Formula	Symmetry	System	Theory	Remark	Valence band maximum below the vacuum level [eV]
Ba3ZrS5 (110)	No. 140	half a layer of Ba2S2 termination above BaS2, from the bulk band edges	HSE06	-	4.9
cubic dysprosium oxide (111)	-	3 O termination above 3 O and 3 O, from the bulk band edges	HSE06	4f levels left out	6.9